Ag2GeS2Se2Sr (#18); PBE0-1/3; calculated band gap: 2.49 eV
C10H15N3O8 (#1); HSE06+D3; calculated band gap: 5.93 eV
AlY2Zn (#123); hybrid DFT (HSE06); calculated band gap: 0.00 eV
H6Li3Rh (#12); hybrid DFT (HSE06); calculated band gap: 4.15 eV